According to HSE06 ΔSCF on r2SCAN+rVV10 geometries, an O atom (in C5H9O2; bonded to C, and to Hf of the surface; one of 2 alike) of reacted tBuCOOH (split into C5H9O2 (on Hf) and H (on O)) on HfO2(-111) (monoclinic, hydroxylated, 2.3 terminal OH nm⁻² + 2.3 bridging OH nm⁻²) (coverage 0.76 per nm²) (remark: not checked against measurements; other products may be lower) has a core-level O 1s binding-energy shift (relative to O bonded to C in gaseous tBuCOOH) of -0.77 eV.
At the PBEsol ΔSCF on HSE06 geometries level, an O atom (bonded to 1 Si at 1.62 Å and 1 In at 2.09 Å with an angle of 125°; 0.8 Å into the amorphous InGaZnO4 from the interface) in a stack of amorphous SiO2 on amorphous InGaZnO4 (remark: atoms' shifts narrowly missed their lab check; one small model of the interface) shows a core-level O 1s binding-energy shift (relative to the mean line inside the amorphous InGaZnO4) of 0.34 eV, an initial-state part of the O 1s shift (relative to the mean line inside the amorphous InGaZnO4) of -0.38 eV and a final-state (screening) part of the O 1s shift (relative to the mean line inside the amorphous InGaZnO4) of 0.72 eV.
At the r2SCAN ΔSCF level, a complex of a boron atom occupying a silicon lattice site and an arsenic atom occupying a silicon lattice site in quartz (silicon dioxide) [P3_221] (charge 0, atom: O with 1 As at 1.64 Å and 1 B at 1.71 Å, 1.6 Å from the defect) (remark: such values missed their lab check) shows a core-level O 1s binding-energy shift (relative to the perfect crystal) of -0.29 eV, an initial-state part of the O 1s shift (relative to the perfect crystal) of 0.52 eV and a final-state (screening) part of the O 1s shift (relative to the perfect crystal) of -0.81 eV.
According to HSE06 ΔSCF on r2SCAN geometries, an O atom (neighbours Ga at 1.83 Å (which has 4 O), In at 2.07 Å (5 O), Zn at 2.31 Å (5 O); 2.54 Å from the defect) at interstitial H (charge -1; as H on metal; nearest metals Zn at 1.6 Å, Zn at 1.8 Å, Ga at 2.8 Å, Ga at 3.0 Å and In at 3.1 Å) in amorphous InGaZnO4 quenched at 3 K/ps (remark: not checked against measurements; a learned potential made the glass; usually not the lowest form at this charge; without the cell's charged background, about 0.2 eV higher per unit of positive charge) has a core-level O 1s binding-energy shift (relative to its element's mean in the defect-free film) of -0.81 eV.
At the r2SCAN ΔSCF on r2SCAN+rVV10 geometries level, an O atom (in CH3O3S; bonded to S, and to Zr of the surface; one of 2 alike) of reacted MeSO3H (split into CH3O3S (on Zr) and H (on O)) on hydroxylated monoclinic ZrO2(-111) surface (4.5 bridging OH/nm²) (coverage 0.75 per nm²) (remark: not checked against measurements; other products may be lower) shows a core-level O 1s binding-energy shift (relative to O bonded to S in gaseous MeSO3H) of -1.33 eV, an initial-state part of the O 1s shift (relative to O bonded to S in gaseous MeSO3H) of 0.36 eV and a final-state (screening) part of the O 1s shift (relative to O bonded to S in gaseous MeSO3H) of -1.69 eV.
At the LAK ΔSCF on r2SCAN geometries level, a random atom in amorphous phase of In-Ga-Zn-O with 3:1:2 cation stoichiometry (defect-free) (remark: not checked against measurements; a learned potential made the glass) shows a core-level O 1s binding-energy shift (relative to its element's mean in the defect-free film, mean over the 5 sites where it's bonded to 2 In and 1 Zn) of -0.38 eV, a core-level O 1s binding-energy shift (relative to its element's mean in the defect-free film, mean over the 4 sites where it's bonded to 2 In and 2 Zn) of -0.12 eV, a core-level O 1s binding-energy shift (relative to its element's mean in the defect-free film, mean over the 5 sites where it's bonded to 3 In) of -0.40 eV, a core-level O 1s binding-energy shift (relative to its element's mean in the defect-free film, mean over the 3 sites where it's bonded to 3 In and 1 Ga) of -0.38 eV, a core-level O 1s binding-energy shift (relative to its element's mean in the defect-free film, mean over the 11 sites where it's bonded to 3 In and 1 Zn) of -0.02 eV and a core-level O 1s binding-energy shift (relative to its element's mean in the defect-free film, mean over the 7 sites where it's bonded to 1 In, 1 Ga and 1 Zn) of 0.10 eV.
According to r2SCAN ΔSCF on HSE06 geometries, an O atom (bonded to 3 Si at 1.76 to 1.85 Å; 1.8 Å from the defect's centre; 4.3 Å into the amorphous SiO2 from the interface) at a Si dangling bond (backed by three O) (charge +1; 3.4 Å into the amorphous SiO2 from the interface) in a stack of SiO2 on Si(001) (remark: atoms' shifts narrowly missed their lab check; one small model of the interface) has a core-level O 1s binding-energy shift (relative to the mean line inside the amorphous SiO2 without the defect) of 2.68 eV.
At the HSE06 ΔSCF level, an O atom (bonded to 2 Si at 1.70 to 1.72 Å and 1 Hf at 2.47 Å; 0.2 Å into the amorphous HfSiO4 from the interface) in a stack of HfSiO4 film on the Si(001) substrate (remark: atoms' shifts narrowly missed their lab check; one small model of the interface) shows a core-level O 1s binding-energy shift (relative to the mean line inside the amorphous HfSiO4) of 0.66 eV.
At the HSE06 ΔSCF on r2SCAN geometries level, an O atom (neighbours Ga at 1.83 Å (which has 4 O), In at 2.12 Å (6 O), In at 2.18 Å (6 O)) in amorphous ternary oxide containing indium and gallium in a mole ratio of 2 to 1 (defect-free, quenched sample 1) (remark: not checked against measurements; a learned potential made the glass) shows a core-level O 1s binding-energy shift (relative to its element's mean in the defect-free film) of -0.32 eV.
According to LAK ΔSCF on r2SCAN geometries, an O atom (neighbours Ga at 1.93 Å (which has 5 O), Ga at 1.93 Å (4 O), Ga at 2.00 Å (5 O); 2.69 Å from the defect) at an O vacancy holding one H (charge +1; as H on metal; the missing O was bonded to 3 Ga; nearest metals Ga at 1.8 Å, Ga at 2.2 Å, Ga at 2.4 Å, Ga at 3.3 Å and Ga at 3.5 Å) in amorphous ternary oxide containing gallium and zinc in a mole ratio of 5 to 1 (remark: not checked against measurements; a learned potential made the glass; without the cell's charged background, about 0.2 eV higher per unit of positive charge) has a core-level O 1s binding-energy shift (relative to its element's mean in the defect-free film) of 0.28 eV.
At the HSE06 ΔSCF on r2SCAN geometries level, an O atom (neighbours In at 2.19 Å (which has 6 O), In at 2.19 Å (5 O), In at 2.23 Å (5 O), In at 2.50 Å (6 O), In at 2.54 Å (5 O); 2.64 Å from the defect) at interstitial H (charge -1; as H on metal; nearest metals In at 1.7 Å, In at 2.0 Å, Ga at 2.6 Å, Ga at 2.7 Å and Ga at 3.5 Å) in amorphous phase of In-Ga-Zn-O with 3:2:1 cation stoichiometry (remark: not checked against measurements; a learned potential made the glass; usually not the lowest form at this charge; without the cell's charged background, about 0.2 eV higher per unit of positive charge) shows a core-level O 1s binding-energy shift (relative to its element's mean in the defect-free film) of -0.16 eV.
At the LAK ΔSCF on r2SCAN geometries level, an O atom (neighbours Ga at 1.84 Å (which has 4 O), Ga at 1.93 Å (6 O), Ga at 1.93 Å (5 O); 3.26 Å from the defect) at an O vacancy (charge 0; the missing O was bonded to 1 In and 3 Ga; nearest metals Ga at 1.3 Å, In at 2.2 Å, Ga at 2.4 Å, Ga at 3.0 Å and In at 3.5 Å) in amorphous ternary oxide containing indium and gallium in a mole ratio of 1 to 5 (remark: not checked against measurements; a learned potential made the glass) shows a core-level O 1s binding-energy shift (relative to its element's mean in the defect-free film) of 0.17 eV.
According to r2SCAN ΔSCF, an O atom (of a hydroxyl; neighbours Ga at 1.96 Å (which has 5 O), In at 2.25 Å (6 O), In at 2.43 Å (5 O); H at 0.991 Å; 0.99 Å from the defect) at interstitial H (charge -1; as a hydroxyl; nearest metals Ga at 2.3 Å, In at 2.4 Å, In at 2.6 Å, Zn at 2.7 Å and In at 2.9 Å) in amorphous phase of In-Ga-Zn-O with 2:1:2 cation stoichiometry (remark: a learned potential made the glass; metals trap two of the electrons, and in HSE06 such forms are almost never as stable as charge +1; without the cell's charged background, about 0.2 eV higher per unit of positive charge) has a core-level O 1s binding-energy shift (relative to its element's mean in the defect-free film) of 1.20 eV.
At the r2SCAN ΔSCF level, an oxygen vacancy in hexagonal lanthanum(III) oxide (charge +2, on the O site with 4 La at 2.37 to 2.45 Å, atom: O with 6 La at 2.54 to 3.02 Å, 2.8 Å from the defect) (remark: such values missed their lab check) shows a core-level O 1s binding-energy shift (relative to the same site in the perfect crystal) of 0.32 eV, a core-level O 1s binding-energy shift (relative to the mean over O's sites in the perfect crystal) of 0.05 eV, an initial-state part of the O 1s shift (relative to the same site in the perfect crystal) of 0.33 eV and a final-state (screening) part of the O 1s shift (relative to the same site in the perfect crystal) of -0.01 eV.
According to LAK ΔSCF on r2SCAN geometries, an O atom (neighbours Zn at 1.95 Å (which has 4 O), Ga at 1.97 Å (4 O), Zn at 2.00 Å (4 O), Ga at 2.01 Å (4 O); 2.06 Å from the defect) at an O vacancy (charge +2; the missing O was bonded to 1 Ga and 2 Zn; nearest metals Ga at 1.8 Å, Zn at 2.1 Å, Zn at 2.2 Å, Ga at 3.2 Å and Zn at 3.5 Å) in amorphous ternary oxide containing gallium and zinc in a mole ratio of 1 to 1 (remark: not checked against measurements; a learned potential made the glass; without the cell's charged background, about 0.2 eV higher per unit of positive charge) has a core-level O 1s binding-energy shift (relative to its element's mean in the defect-free film) of 1.36 eV.
At the PBEsol ΔSCF on r2SCAN geometries level, an indium atom occupying an aluminum lattice site in alpha-aluminium oxide (charge 0, atom: O with 3 Al at 1.82 to 1.97 Å and 1 In at 2.02 Å, 2.0 Å from the defect) (remark: such values missed their lab check) shows a core-level O 1s binding-energy shift (relative to the perfect crystal) of -0.01 eV.
At the LAK ΔSCF on r2SCAN geometries level, an O atom (bonded to 3 Hf at 2.01 to 2.27 Å; 1.7 Å from the defect's centre; 3.5 Å into the amorphous HfO2 from the electrode's outer plane) at an O vacancy (2.0 Å into the amorphous HfO2 from the electrode's outer plane) in a stack of amorphous HfO2 film with TiN(001) top and bottom electrodes (remark: atoms' shifts narrowly missed their lab check; one small model of the interface; the stack has a lower, rebuilt form) shows a core-level O 1s binding-energy shift (relative to the same atom without the defect) of 0.58 eV.
According to PBEsol ΔSCF on r2SCAN geometries, an aluminum atom occupying a hafnium lattice site in ordered Hf0.5Zr0.5O2 [Pc] (polar orthorhombic phase, Hf and Zr in alternate (001) planes, charge -1, atom: O with 1 Hf at 2.01 Å and 2 Zr at 2.02 to 2.13 Å, 2.8 Å from the defect) (remark: such values missed their lab check) has a core-level O 1s binding-energy shift (relative to the same site in the perfect crystal) of -0.63 eV and a core-level O 1s binding-energy shift (relative to the mean over O's sites in the perfect crystal) of -0.40 eV.
According to r2SCAN ΔSCF, an O atom (bonded to 3 Ti at 2.05 to 2.36 Å and 1 Hf at 2.08 Å; 2.1 Å from the defect's centre; 1.3 Å outside the electrode's outer plane that the polarization points towards) at interstitial H (2.5 Å into the orthorhombic Hf0.5Zr0.5O2 from the electrode's outer plane that the polarization points towards) in a stack of orthorhombic Hf0.5Zr0.5O2 between TiN(111) electrodes with 5.6 more O per nm² (remark: atoms' shifts narrowly missed their lab check; one small model of the interface; the oxide has a head-to-head domain wall) has a core-level O 1s binding-energy shift (relative to the same atom without the defect) of -0.52 eV.
At the RPBE ΔSCF on r2SCAN+rVV10 geometries level, an O atom (bonded to Mo, and to Si of the surface; one of 2 alike) of intact adsorbed MoO2Cl2 on bare NiSi(010), in the setting Pnma, whose b is the shortest axis (coverage 0.89 per nm²) (remark: not checked against measurements; the thin slab distorts; the surface is metastable, as it has a lower form) shows a core-level O 1s binding-energy shift (relative to O bonded to Mo in gaseous MoO2Cl2, after adding the adsorbate-free surface's work function) of -3.65 eV.
At the HSE06 ΔSCF on r2SCAN geometries level, an O atom (neighbours Zn at 2.08 Å (which has 5 O), Zn at 2.09 Å (5 O), In at 2.10 Å (5 O), In at 2.12 Å (5 O)) in amorphous ternary oxide containing indium and zinc in a mole ratio of 1 to 3 (defect-free, quenched sample 2) (remark: not checked against measurements; a learned potential made the glass) shows a core-level O 1s binding-energy shift (relative to its element's mean in the defect-free film) of -0.37 eV.
According to HSE06 ΔSCF on r2SCAN geometries, an O atom (of a hydroxyl; neighbours Ga at 2.04 Å (which has 5 O), Zn at 2.12 Å (4 O), Zn at 2.16 Å (4 O); H at 0.969 Å; 0.97 Å from the defect) at interstitial H (charge -1; as a hydroxyl; nearest metals Ga at 2.3 Å, Zn at 2.4 Å, Zn at 2.5 Å, Zn at 2.5 Å and In at 3.1 Å) in amorphous In-Ga-Zn oxide (In:Ga:Zn = 1:1:2) (remark: a learned potential made the glass; it may ionize in a larger cell; metals trap two of the electrons, and in HSE06 such forms are almost never as stable as charge +1; without the cell's charged background, about 0.2 eV higher per unit of positive charge) has a core-level O 1s binding-energy shift (relative to its element's mean in the defect-free film) of 1.92 eV.
According to PBEsol ΔSCF on r2SCAN geometries, a native oxygen interstitial in beta-gallia [C2/m] (charge -2, atom: O with 4 Ga at 2.03 to 2.10 Å and 3 O at 2.38 to 2.41 Å, part of the defect) (remark: such values missed their lab check) has a core-level O 1s binding-energy shift (relative to the mean over O's sites in the perfect crystal) of -2.24 eV.
According to PBEsol ΔSCF on r2SCAN+rVV10 geometries, an O atom (bonded to C, and to 2 Mo of the surface) of intact adsorbed tricarbonyl(2,3-dimethylbutadiene)ruthenium on Mo(110), with half a layer of O in threefold hollows (2×1) (coverage 0.89 per nm²) (remark: not checked against measurements; at best metastable, as a reacted form is lower) has a core-level O 1s binding-energy shift (relative to O bonded to C in gaseous Ru(dmbd)(CO)3, after adding the adsorbate-free surface's work function) of -2.55 eV.